Calculated properties

PBEsol gives tungsten nitride (WN) (C2/m, no. 12) a shortest distance from W to another atom of 2.065 Å.

PBEsol predicts that strontium calcium tungsten oxide (Sr2CaWO6) (P21/c, no. 14) has a shortest distance from W to another atom of 1.931 Å.